SrBiAsO6 (P312); SevenNet-0+D3(BJ) (machine-learned potential); cell volume per atom: 14.4 A^3/atom
SrMg2Sn2 (I4/mmm); WC; density of states within about 0.2 eV of the Fermi energy: 0.366 states/eV per atom